First-principles data

At the PBE0 level, In4Se3S (space group #156) shows a computed electronic band gap of 1.8 eV.
According to DFT (PBE), ZnCd2S3 (space group #44) (pressure: 6 GPa) has a computed smallest direct gap of 1.445 eV.